Simulation summary

Co2B6O9ClF2(NO3) [P3] by r2SCAN+U+rVV10 → mean atomic volume 10.4 A^3/atom
W2Al4Si [C2/m] by r2SCAN → shear modulus of elasticity 125 GPa, tensile modulus 301 GPa
NbRuWTe6 [P-1] by r2SCAN+rVV10 → magnetization M 0.00 μB per atom
CoIrO3 [P-42_1m] by r2SCAN+U → largest atomic magnetic moment 2.48 Bohr magnetons, magnetization 0.02 T, unsigned degree of spin polarisation at EF 3 %, ferromagnetic stabilization energy relative to the lowest competing magnetic order -105 meV per magnetic atom
rocksalt lanthanum monophosphide by r2SCAN+rVV10 → crystal density 5.09 g cm⁻³, energy relative to the most stable decomposition products -237 meV per atom, atomization energy per atom 5.71 eV/atom, density of states at the Fermi level 0.02 per eV per atom; vs lab value: density = 5.22 g/cm³, cohesive energy = 1050 kJ/mol (heats of formation)
Zr6SnSi2 [Immm] by r2SCAN → formation energy per atom -0.65 eV/atom
Pt2ZrSe4 [P-3m1], nonmagnetic calculation by r2SCAN+rVV10 → formation energy per atom -0.67 eV/atom
Hf6Zr2C [Pmn2_1] by r2SCAN → mean atomic volume 20.7 A^3/atom